Computed values

ordered Mg<sub>0.5</sub>Zn<sub>2.5</sub>Zr<sub>2</sub> (P4/mmm, no. 123)
functional: r²SCAN
remark: metallic, and in good metals electrons carry most of the heat
bulk over shear modulus: 2.50
longitudinal sound speed: 4.78 km/s
transverse sound speed: 2.44 km/s
mean sound speed: 2.73 km/s
Debye temperature: 310 K
minimum lattice thermal conductivity: 0.78 W/(m K)

In2CrSbO8 (Cmmm)
functional: r2SCAN+U
bulk over shear modulus: 2.31
longitudinal sound speed: 7.01 km/s
transverse sound speed: 3.67 km/s
mean sound speed: 4.11 km/s
Debye temperature: 540 K
minimum lattice thermal conductivity: 1.6 W/(m K)

PtS2O6F2 (P-3)
functional: r2SCAN+rVV10
bulk over shear modulus: 1.89
longitudinal sound speed: 3.07 km/s
transverse sound speed: 1.71 km/s
mean sound speed: 1.90 km/s
Debye temperature: 237 K
minimum lattice thermal conductivity: 0.63 W/(m K)

Li1 Pt1 Sn1 Y1 (F-43m, no. 216)
functional: r²SCAN
bulk over shear modulus: 1.85
longitudinal sound speed: 4.41 km/s
transverse sound speed: 2.47 km/s
mean sound speed: 2.75 km/s
Debye temperature: 308 K
minimum lattice thermal conductivity: 0.74 W/(m K)

LiHoP<sub>4</sub>O<sub>12</sub> (lithium holmium tetraphosphate) (C2/c, no. 15)
functional: r²SCAN
bulk over shear modulus: 1.58
longitudinal sound speed: 5.54 km/s
transverse sound speed: 3.24 km/s
mean sound speed: 3.60 km/s
Debye temperature: 465 K
minimum lattice thermal conductivity: 1.3 W/(m K)

La2 O7 Sr1 Te1 (P2<sub>1</sub>/c, no. 14)
functional: r²SCAN
bulk over shear modulus: 1.86
longitudinal sound speed: 5.22 km/s
transverse sound speed: 2.92 km/s
mean sound speed: 3.25 km/s
Debye temperature: 398 K
minimum lattice thermal conductivity: 1.0 W/(m K)

Ag1 Al2 Ga9 (C2/m, no. 12)
functional: r²SCAN
remark: metallic, and in good metals electrons carry most of the heat
bulk over shear modulus: 3.11
longitudinal sound speed: 3.85 km/s
transverse sound speed: 1.83 km/s
mean sound speed: 2.05 km/s
Debye temperature: 234 K
minimum lattice thermal conductivity: 0.61 W/(m K)

Al6 Cu5 Rh1 (Cmmm, no. 65)
functional: r²SCAN
remark: metallic, and in good metals electrons carry most of the heat
bulk over shear modulus: 2.38
longitudinal sound speed: 6.12 km/s
transverse sound speed: 3.18 km/s
mean sound speed: 3.55 km/s
Debye temperature: 451 K
minimum lattice thermal conductivity: 1.3 W/(m K)

Sc5Pt4In (P4/mmm)
functional: r²SCAN
remark: metallic, and in good metals electrons carry most of the heat
bulk over shear modulus: 3.01
longitudinal sound speed: 4.14 km/s
transverse sound speed: 1.98 km/s
mean sound speed: 2.23 km/s
Debye temperature: 250 K
minimum lattice thermal conductivity: 0.64 W/(m K)

Ba2 P2 Pt1 (C2/m, no. 12)
functional: r2SCAN+rVV10
remark: metallic, and in good metals electrons carry most of the heat
bulk over shear modulus: 1.88
longitudinal sound speed: 3.97 km/s
transverse sound speed: 2.21 km/s
mean sound speed: 2.47 km/s
Debye temperature: 247 K
minimum lattice thermal conductivity: 0.53 W/(m K)

LaY2AlC (P4/mmm)
functional: r²SCAN
remark: metallic, and in good metals electrons carry most of the heat
bulk over shear modulus: 1.31
longitudinal sound speed: 5.51 km/s
transverse sound speed: 3.39 km/s
mean sound speed: 3.74 km/s
Debye temperature: 380 K
minimum lattice thermal conductivity: 0.80 W/(m K)

Ga2 La1 Mg1 Pd4 (R-3m, no. 166)
functional: r²SCAN
remark: metallic, and in good metals electrons carry most of the heat
bulk over shear modulus: 3.62
longitudinal sound speed: 4.17 km/s
transverse sound speed: 1.87 km/s
mean sound speed: 2.11 km/s
Debye temperature: 241 K
minimum lattice thermal conductivity: 0.65 W/(m K)